DFT results

We ran HSE06 on r2SCAN geometries on a Ga atom (bonded to 4 O; 3.29 Å from the defect) at interstitial H (charge -1; as H on metal; nearest metals Zn at 1.7 Å, Zn at 1.7 Å, Ga at 3.3 Å, Zn at 3.5 Å and In at 3.7 Å) in a-InGaZnO4 at a low density of 5.53 g/cm³ (remark: such values missed their lab check; a learned potential made the glass; usually not the lowest form at this charge) and found that its ⁷¹Ga QCC (C_Q) is 18.4 MHz.
When a Ga atom (bonded to 4 O; 3.90 Å from the defect) at interstitial H (charge +1; as a hydroxyl; nearest metals Zn at 2.5 Å, Zn at 2.5 Å, In at 2.7 Å, Zn at 2.7 Å and In at 3.0 Å) in In-Ga-Zn oxide (amorphous, 2:1:3 metal atomic ratio) is calculated with HSE06 on r2SCAN geometries (remark: such values missed their lab check; a learned potential made the glass), the ⁷¹Ga QCC (C_Q) is -8.3 MHz.
We ran HSE06 on r2SCAN geometries on a Ga atom (bonded to 4 O; 2.31 Å from the defect) at interstitial H (charge +1; as a hydroxyl; nearest metals Ga at 2.3 Å, Ga at 2.5 Å, In at 2.7 Å, In at 3.1 Å and In at 3.3 Å) in a-InGaO (In:Ga = 2:1) (remark: such values missed their lab check; a learned potential made the glass; includes a lasting rearrangement of the glass) and found that its ⁷¹Ga QCC (C_Q) is -20.1 MHz.
We ran r²SCAN on a Ga atom (bonded to 4 O; 2.37 Å from the defect) at an O vacancy holding two H (charge +2; as one H on metal and a hydroxyl; the missing O was bonded to 2 In, 1 Ga and 1 Zn; nearest metals In at 1.6 Å, Ga at 2.4 Å, In at 2.5 Å, Zn at 2.8 Å and In at 3.7 Å) in amorphous In-Ga-Zn oxide (In:Ga:Zn = 4:1:1) (remark: such values missed their lab check; a learned potential made the glass) and found that its ⁷¹Ga QCC (C_Q) is 13.9 MHz and its asymmetry parameter of the nuclear quadrupole interaction is 0.88.
We ran LAK on r2SCAN geometries on a Ga atom (bonded to 4 O; to 5 O without the defect; 3.60 Å from the defect) at interstitial H (charge -1; as a hydroxyl; nearest metals Zn at 2.5 Å, Zn at 2.5 Å, Zn at 2.5 Å, Ga at 3.2 Å and Ga at 3.2 Å) in In-Ga-Zn oxide (amorphous, 1:2:1 metal atomic ratio) (remark: such values missed their lab check; a learned potential made the glass; metals trap two of the electrons, and in HSE06 such forms are almost never as stable as charge +1; includes a lasting rearrangement of the glass) and found that its ⁷¹Ga QCC (C_Q) is 23.1 MHz.
We ran LAK on r2SCAN geometries on a Ga atom (bonded to 4 O at 1.81 to 1.89 Å) in amorphous form of Ga2O3 (defect-free, quenched sample 1) (remark: such values missed their lab check; a learned potential made the glass) and found that its ⁷¹Ga QCC (C_Q) is 19.3 MHz.
When a Ga atom (bonded to 4 O; 3.03 Å from the defect) at an O vacancy holding two H (charge 0; as two H on metals; the missing O was bonded to 3 In; nearest metals In at 2.0 Å, In at 2.2 Å, In at 2.3 Å, Ga at 3.0 Å and Zn at 3.1 Å) in amorphous In-Ga-Zn oxide (In:Ga:Zn = 4:2:3) is calculated with LAK on r2SCAN geometries (remark: such values missed their lab check; a learned potential made the glass), the ⁷¹Ga QCC (C_Q) is 8.2 MHz.
When a Ga atom (bonded to 4 O; 3.28 Å from the defect) at an O vacancy holding two H (charge +2; as one H on metal and a hydroxyl; the missing O was bonded to 3 In; nearest metals In at 1.8 Å, In at 2.3 Å, In at 2.3 Å, In at 3.2 Å and In at 3.6 Å) in In-Ga-Zn oxide (amorphous, 10:1:1 metal atomic ratio) is calculated with LAK on r2SCAN geometries (remark: such values missed their lab check; a learned potential made the glass), the ⁷¹Ga QCC (C_Q) is -9.4 MHz.
When a Ga atom (bonded to 5 O; 3.31 Å from the defect) at interstitial H (charge -1; as H on metal; nearest metals In at 1.9 Å, In at 1.9 Å, Zn at 2.7 Å, In at 3.2 Å and In at 3.3 Å) in In-Ga-Zn oxide (amorphous, 3:2:1 metal atomic ratio) is calculated with HSE06 on r2SCAN geometries (remark: such values missed their lab check; a learned potential made the glass; usually not the lowest form at this charge), the ⁷¹Ga QCC (C_Q) is 9.2 MHz.
When a Ga atom (bonded to 4 O; 2.39 Å from the defect) at interstitial H (charge -1; as a hydroxyl; nearest metals Ga at 2.4 Å, Zn at 2.5 Å, Zn at 2.5 Å, Zn at 2.6 Å and Zn at 3.0 Å) in amorphous Ga-Zn oxide (Ga:Zn = 1:5) is calculated with r²SCAN (remark: such values missed their lab check; a learned potential made the glass; it may ionize in a larger cell; metals trap two of the electrons, and in HSE06 such forms are almost never as stable as charge +1; includes a lasting rearrangement of the glass), the ⁷¹Ga QCC (C_Q) is -19.4 MHz and the asymmetry parameter of the nuclear quadrupole interaction is 0.65.
We ran LAK on r2SCAN geometries on a Ga atom (bonded to 4 O at 1.81 to 1.89 Å) (the higher in coupling of 2 such) in In-Ga-Zn oxide (amorphous, 1:1:2 metal atomic ratio) (defect-free, quenched sample 2) (remark: such values missed their lab check; a learned potential made the glass) and found that its ⁷¹Ga QCC (C_Q) is -11.4 MHz.
When a Ga atom (bonded to 5 O at 1.88 to 2.31 Å) in In-Ga-Zn oxide (amorphous, 2:2:1 metal atomic ratio) (defect-free, quenched sample 6) is calculated with HSE06 on r2SCAN geometries (remark: such values missed their lab check; a learned potential made the glass), the ⁷¹Ga QCC (C_Q) is -10.5 MHz.
When a Ga atom (bonded to 3 O and 1 H; to 4 O without the defect; 1.49 Å from the defect) at an O vacancy holding one H (charge -1; as H on metal; the missing O was bonded to 2 Ga and 2 Zn; nearest metals Ga at 1.5 Å, Ga at 1.6 Å, Zn at 1.9 Å, Zn at 2.4 Å and Zn at 2.9 Å) in a-GaZnO (Ga:Zn = 1:1) is calculated with HSE06 on r2SCAN geometries (remark: such values missed their lab check; a learned potential made the glass; metals trap two of the electrons, and in HSE06 such forms are almost never as stable as charge +1), the ⁷¹Ga QCC (C_Q) is 9.7 MHz.
We ran r²SCAN on a Ga atom (bonded to 5 O at 1.90 to 1.98 Å) in a-InGaO (In:Ga = 1:5) (defect-free, quenched sample 1) (remark: such values missed their lab check; a learned potential made the glass) and found that its ⁷¹Ga QCC (C_Q) is 13.6 MHz and its asymmetry parameter of the nuclear quadrupole interaction is 0.12.
When a Ga atom (bonded to 4 O; 2.88 Å from the defect) at an O vacancy holding one H (charge +1; as H on metal; the missing O was bonded to 1 Ga and 3 Zn; nearest metals Zn at 1.7 Å, Zn at 1.9 Å, Zn at 2.2 Å, Ga at 2.9 Å and Zn at 2.9 Å) in In-Ga-Zn oxide (amorphous, 1:3:6 metal atomic ratio) is calculated with HSE06 on r2SCAN geometries (remark: such values missed their lab check; a learned potential made the glass), the ⁷¹Ga QCC (C_Q) is 39.5 MHz.
We ran HSE06 on r2SCAN geometries on a Ga atom (bonded to 4 O at 1.80 to 1.96 Å) in In-Ga-Zn oxide (amorphous, 2:1:1 metal atomic ratio) (defect-free, quenched sample 2) (remark: such values missed their lab check; a learned potential made the glass) and found that its ⁷¹Ga QCC (C_Q) is 22.1 MHz.
When a Ga atom (bonded to 5 O; 3.18 Å from the defect) at an O vacancy holding two H (charge 0; as two H on metals; the missing O was bonded to 1 In and 2 Ga; nearest metals Ga at 1.9 Å, In at 2.4 Å, In at 3.1 Å, Ga at 3.3 Å and Ga at 3.4 Å) in a-InGaO (In:Ga = 1:2) is calculated with r²SCAN (remark: such values missed their lab check; a learned potential made the glass; includes a lasting rearrangement of the glass), the ⁷¹Ga QCC (C_Q) is -18.9 MHz and the asymmetry parameter of the nuclear quadrupole interaction is 0.38.
When a Ga atom (bonded to 5 O; 2.70 Å from the defect) at interstitial H (charge +1; as a hydroxyl; nearest metals Zn at 2.6 Å, Ga at 2.7 Å, Zn at 2.8 Å, Zn at 2.8 Å and In at 2.9 Å) in In-Ga-Zn oxide (amorphous, 5:1:6 metal atomic ratio) is calculated with HSE06 on r2SCAN geometries (remark: such values missed their lab check; a learned potential made the glass), the ⁷¹Ga QCC (C_Q) is 28.4 MHz.
We ran LAK on r2SCAN geometries on a Ga atom (bonded to 5 O; 3.97 Å from the defect) at an O vacancy holding two H (charge 0; as two H on metals; the missing O was bonded to 1 In and 2 Ga; nearest metals Ga at 2.1 Å, Ga at 2.4 Å, In at 2.5 Å, Ga at 2.9 Å and Ga at 3.3 Å) in amorphous In-Ga-Zn oxide (In:Ga:Zn = 1:4:1) (remark: such values missed their lab check; a learned potential made the glass) and found that its ⁷¹Ga QCC (C_Q) is -10.5 MHz.
When a Ga atom (bonded to 4 O; 2.73 Å from the defect) at interstitial H (charge +1; as a hydroxyl; nearest metals Ga at 2.4 Å, Ga at 2.5 Å, Ga at 2.5 Å, Ga at 2.7 Å and In at 3.2 Å) in In-Ga-Zn oxide (amorphous, 1:3:2 metal atomic ratio) is calculated with HSE06 on r2SCAN geometries (remark: such values missed their lab check; a learned potential made the glass), the ⁷¹Ga QCC (C_Q) is 19.0 MHz.
We ran r²SCAN on a Ga atom (bonded to 4 O at 1.84 to 1.88 Å) in amorphous In-Ga-Zn oxide (In:Ga:Zn = 5:1:3) (defect-free, quenched sample 4) (remark: such values missed their lab check; a learned potential made the glass) and found that its ⁷¹Ga QCC (C_Q) is 18.5 MHz and its asymmetry parameter of the nuclear quadrupole interaction is 0.81.
We ran HSE06 on r2SCAN geometries on a Ga atom (bonded to 5 O; 3.87 Å from the defect) at an O vacancy holding two H (charge 0; as two H on metals; the missing O was bonded to 1 In and 2 Ga; nearest metals Ga at 1.9 Å, Ga at 2.0 Å, In at 2.2 Å, In at 3.2 Å and Ga at 3.2 Å) in a-InGaO (In:Ga = 1:1) (remark: such values missed their lab check; a learned potential made the glass) and found that its ⁷¹Ga QCC (C_Q) is 34.4 MHz.
We ran r²SCAN on a Ga atom (bonded to 4 O; 2.83 Å from the defect) at an O vacancy (charge +2; the missing O was bonded to 2 Ga and 1 Zn; nearest metals Zn at 2.1 Å, Ga at 2.3 Å, Ga at 2.8 Å, Zn at 3.1 Å and In at 3.1 Å) in In-Ga-Zn oxide (amorphous, 2:1:2 metal atomic ratio) (remark: such values missed their lab check; a learned potential made the glass) and found that its ⁷¹Ga QCC (C_Q) is 28.2 MHz and its asymmetry parameter of the nuclear quadrupole interaction is 0.01.